First-principles data

## rhombohedral Sr₂RhZn [R3m], (112̄0) face, 6.5 Å thick film
BLYP results
remark: doubtful: it includes the strain energy of another functional's geometry
E_surf: 0.67 J/m^2